Calculated properties

crystal  case  theory  remark  O 1s core-level shift (CLS) from the mean O binding energy in the pristine film [eV]
amorphous InGaZnO4 of low density (5.24 g/cm³)  O atom (of a hydroxyl; neighbours Zn at 1.97 Å (which has 4 O), In at 2.16 Å (3 O), In at 2.55 Å (6 O); H at 0.968 Å; 0.97 Å from the defect) at interstitial H (charge -1; as a hydroxyl; nearest metals Zn at 2.4 Å, In at 2.6 Å, In at 3.0 Å, Ga at 3.2 Å and Ga at 3.2 Å)  LAK ΔSCF on r2SCAN geometries  a learned potential made the glass; metals trap two of the electrons, and in HSE06 such forms are almost never as stable as charge +1; includes a lasting rearrangement of the glass; without the cell's charged background, about 0.2 eV higher per unit of positive charge  1.62